Simulation summary

At the r2SCAN+U level, tetragonal FeSb₂O₆ (space group P4₂/mnm) shows a mean phonon frequency of 390 cm⁻¹, a ΘD from the first moment of the phonon DOS of 748 K, a maximum phonon gap of 36 cm⁻¹, a zero-point energy of 72.5 meV atom⁻¹ and a specific heat capacity at constant volume cV (T = 298 K) of 0.417 J/g·K. At the r2SCAN level, tetragonal CaYbH₂Cl₂ (space group P4mm) shows a Ca-projected mean phonon frequency of 181 cm⁻¹, an Yb-projected mean phonon frequency of 86 cm⁻¹, a H-projected mean phonon frequency of 959 cm⁻¹ and a Cl-projected mean phonon frequency of 168 cm⁻¹. At the r2SCAN+U level, cadmium ferrite (CdFe₂O₄) shows a Cd-projected mean phonon frequency of 134 cm⁻¹, a Fe-projected mean phonon frequency of 235 cm⁻¹ and an O-projected mean phonon frequency of 423 cm⁻¹. At the r2SCAN+rVV10 level, Ba5Se4S (space group Immm) shows a Ba-projected mean phonon frequency of 87 cm⁻¹, a Se-projected mean phonon frequency of 111 cm⁻¹ and a S-projected mean phonon frequency of 165 cm⁻¹. According to r2SCAN, Nb3Al2N (space group P4132) has a Nb-projected mean phonon frequency of 194 cm⁻¹, an Al-projected mean phonon frequency of 302 cm⁻¹ and a N-projected mean phonon frequency of 512 cm⁻¹. According to r2SCAN, CuGa2AsSe2 (space group I-4m2) has a mean phonon frequency of 163 cm⁻¹, a ΘD from the first moment of the phonon DOS of 313 K, a maximum phonon gap of 8 cm⁻¹, a zero-point energy of 30.4 meV atom⁻¹ and a specific heat capacity at constant volume cV (T = 298 K) of 0.323 J/g·K. According to r2SCAN, orthorhombic MgSiAsP (space group I2₁2₁2₁) has a Mg-projected mean phonon frequency of 243 cm⁻¹, a Si-projected mean phonon frequency of 345 cm⁻¹, an As-projected mean phonon frequency of 171 cm⁻¹ and a P-projected mean phonon frequency of 286 cm⁻¹. At the r2SCAN level, orthorhombic Ge₂ON₂ (space group Cmc2₁) shows a Ge-projected mean phonon frequency of 295 cm⁻¹, an O-projected mean phonon frequency of 465 cm⁻¹ and a N-projected mean phonon frequency of 630 cm⁻¹.